Computed values

PBEsol on HSE06 geometries run on AlN (aluminum nitride), K replacing Al (K_Al), charge +1, spin 3/2, about C3v symmetry, nucleus: Al with 4 N at 1.86 to 1.91 Å, 1.91 Å from the atom with the most spin, mean of 3 alike (remark: a state with opposed spins is lower; the ground state is unsure) finished: ²⁷Al quadrupolar coupling constant = 5.93 MHz, spin-up minus spin-down electron count in the atom's Voronoi cell = 0.003 electrons
r2SCAN on HSE06 geometries run on α-alumina in R-3c, No. 167, Mg–Y complex (Mg_Al–Y_Al), charge 0, spin 1/2, about C1 symmetry, nucleus: Al with 6 O at 1.80 to 1.99 Å, 1.97 Å from the atom with the most spin (remark: the sign means little, as η is near 1) finished: ²⁷Al quadrupolar coupling constant = 3.73 MHz